Simulation summary

orthorhombic tantalum gallium germanide (Ta$_{2}$Ga$_{3}$Ge) (space group Amm2) | r2SCAN meta-GGA | formation energy -0.25 eV per atom
monoclinic lithium lutetium oxide (Li$_{10}$Lu$_{10}$O$_{19}$) (space group C2) | r2SCAN meta-GGA | formation energy -3.08 eV per atom
rhombohedral C$_{3}$Cr$_{4}$Ga$_{2}$Ge$_{2}$V (space group R3m) | DFT-LDA | formation energy -0.23 eV per atom
orthorhombic strontium rhodium oxide (SrRh$_{3}$O$_{6}$) (space group Pnma) | r2SCAN meta-GGA | formation energy -1.42 eV per atom
orthorhombic rhenium cobalt boride (Re$_{3}$CoB$_{3}$) (space group Cmcm) | r2SCAN meta-GGA | formation energy -0.18 eV per atom
orthorhombic chromium hafnium nitride (CrHf$_{2}$N$_{4}$) (space group Pnma) | r2SCAN meta-GGA | formation energy -1.34 eV per atom
CsNb3O6 (space group P-62m) | r2SCAN meta-GGA | formation energy -2.60 eV per atom
trigonal SSeZr (space group P3m1) | r2SCAN+rVV10 | formation energy -1.69 eV per atom
tetragonal AsNbO$_{5}$ (space group P4/n) | HSE06 hybrid DFT | formation energy -2.00 eV per atom
trigonal lithium zirconium nitride (Li$_{17}$Zr$_{9}$N$_{18}$) (space group P3m1) | r2SCAN meta-GGA | formation energy -1.29 eV per atom
trigonal nickel platinum antimonide (Ni$_{9}$Pt$_{2}$Sb) (space group P-3m1) | r2SCAN meta-GGA | formation energy -0.07 eV per atom
CeZr6Sn16TcO48 (space group C2/m) | PBE0 | formation energy -2.13 eV per atom
rhombohedral HInNS$_{2}$Y (space group R-3m) | HSEsol | formation energy -1.12 eV per atom
rhombohedral calcium palladium silicide (Ca$_{2}$Pd$_{6}$Si) (space group R-3m) | r2SCAN meta-GGA | formation energy -0.78 eV per atom
tetragonal AsLiMoO$_{6}$ (space group P4$_{2}$nm) | r2SCAN+rVV10 | formation energy -1.84 eV per atom
Sn3Ta5O15 (space group P4bm) | r2SCAN meta-GGA | formation energy -2.56 eV per atom
orthorhombic Ag$_{15}$Ba$_{16}$HPSb$_{15}$ (space group Amm2) | r2SCANh | formation energy -0.97 eV per atom
orthorhombic B$_{2}$O$_{4}$Sn (space group Ama2) | r2SCAN meta-GGA | formation energy -2.10 eV per atom
Hf8B4O3 (space group R-3m) | r2SCAN meta-GGA | formation energy -1.48 eV per atom
triclinic cesium zirconium iodide (CsZr$_{2}$I$_{5}$) (space group P-1) | r2SCAN+rVV10 | formation energy -1.19 eV per atom
tetragonal iron aluminum chromium oxide (FeAlCrO$_{4}$) (space group P4$_{1}$22) | r2SCAN meta-GGA | formation energy -2.44 eV per atom
monoclinic chromium titanium oxide (CrTi$_{23}$O$_{48}$) (space group Cm) | r2SCAN+U | formation energy -3.23 eV per atom
hexagonal Br$_{3}$LiPb$_{3}$Se$_{4}$Si (space group P6$_{3}$) | HSE06 hybrid DFT | formation energy -0.88 eV per atom
cubic PdGa$_{2}$ intermetallic (space group Im-3m) | r2SCAN meta-GGA | formation energy -0.40 eV per atom